DFT results

With r2SCAN+rVV10, we obtain for GaN(0001) after 5.7 HF per nm² adsorb on a surface having three Ga–OH and one Ga–H$_{2}$O per four top-layer Ga atoms (A = 1.05 nm² per surface cell) (remark: a rebuilt layer, which a real surface needn't reach; the polar slab has an unscreened field; the starting surface has a lower form) a number of back bonds broken in the simulation cell of 7. Calculations on the Ru(10-10) surface carrying 6.5 adsorbed chlorine atoms per nm², with no termination before adsorption (A = 0.92 nm² per surface cell) with r2SCAN+rVV10 (remark: r2SCAN+rVV10's magnetism here may be an artefact) yield a number of back bonds broken in the simulation cell of 0. With r2SCAN+rVV10, we obtain for the (11-20) face of 4H-SiC, initially bare, after uptake of 14.9 F per square nanometre (A = 1.07 nm² per surface cell) (remark: a rebuilt layer, which a real surface needn't reach) a number of back bonds broken in the simulation cell of 10. Calculations on a rearranged form of hydroxylated hexagonal La2O3(0001), with OH, after replacing 2.5 OH per nm² by Br (1.20 nm² cell) with r2SCAN+rVV10 (remark: a rebuilt layer, which a real surface needn't reach) yield a number of back bonds broken in the simulation cell of 3. Calculations on initially bare α-quartz SiO2(0001), closed by siloxane bridges, after replacing 7.0 O per nm² by S (A = 1.44 nm² per surface cell) with r2SCAN+rVV10 yield a number of back bonds broken in the simulation cell of 0. Calculations on initially bare wurtzite ZnO(10-10), after replacing 3.0 O per nm² by 2 Br each (1.34 nm² cell) with r2SCAN+rVV10 (remark: a rebuilt layer, which a real surface needn't reach) yield a number of back bonds broken in the simulation cell of 2. Calculations on InP(110) + 16.3 Br/nm² (adsorbed on the bare surface) (A = 1.47 nm² per surface cell) with r2SCAN+rVV10 (remark: a lower structure may exist; a rebuilt layer, which a real surface needn't reach) yield a number of back bonds broken in the simulation cell of 26. With r2SCAN+rVV10, we obtain for initially unpassivated, dimerized silicon (100) in the buckled p(2×2) structure, after adsorbing 0.8 sulfur atoms per nm² (A = 1.18 nm² per surface cell) a number of back bonds broken in the simulation cell of 0. Calculations on the previously adsorbate-free (111) face of bixbyite-structure In$_{2}$O$_{3}$ carrying 6.8 hydrogen adatoms per square nanometer (A = 1.78 nm² per surface cell) with r2SCAN+rVV10 (remark: a rebuilt layer, which a real surface needn't reach; electrons probably enter the slab's conduction band, so it's sensitive to the cell and method) yield a number of back bonds broken in the simulation cell of 13. Calculations on SrO-terminated tetragonal SrTiO$_{3}$(001), initially bare, with 5.0 O per nm² each replaced by 2 F (A = 1.21 nm² per surface cell) with r2SCAN+rVV10 (remark: a rebuilt layer, which a real surface needn't reach) yield a number of back bonds broken in the simulation cell of 13. Calculations on OH-covered m-ZrO$_{2}$(001) with 7.5 nm⁻² bridge-bonded OH, after one-for-one Cl-for-OH exchange of 7.5 OH nm⁻² (A = 1.07 nm² per surface cell) with r2SCAN+rVV10 yield a number of back bonds broken in the simulation cell of 0. With r2SCAN+rVV10, we obtain for ZrN(100) + 19.1 S/nm² (adsorbed on the bare surface) (A = 0.84 nm² per surface cell) (remark: a rebuilt layer, which a real surface needn't reach; the slab may be too thin) a number of back bonds broken in the simulation cell of 45. With r2SCAN+rVV10, we obtain for the W(110) surface carrying 1.2 adsorbed nitrogen atoms per nm², with no termination before adsorption (A = 0.85 nm² per surface cell) a number of back bonds broken in the simulation cell of 0. Calculations on initially clean monoclinic WO$_{3}$(001) with 1.8 × 10¹⁴ O atoms per cm² replaced, each by 2 Br atoms (A = 1.08 nm² per surface cell) with r2SCAN+rVV10 yield a number of back bonds broken in the simulation cell of 0. Calculations on the Rh(111) surface carrying 8.0 adsorbed bromine atoms per nm², with no termination before adsorption (A = 0.75 nm² per surface cell) with r2SCAN+rVV10 (remark: r2SCAN+rVV10's magnetism here may be an artefact) yield a number of back bonds broken in the simulation cell of 0. Calculations on the hydroxylated (111) face of MgO carrying 13.1 bridge-bonded OH groups per square nanometer, onto which 8.7 HCl per square nanometer have been adsorbed (A = 0.92 nm² per surface cell) with r2SCAN+rVV10 (remark: a rebuilt layer, which a real surface needn't reach) yield a number of back bonds broken in the simulation cell of 15.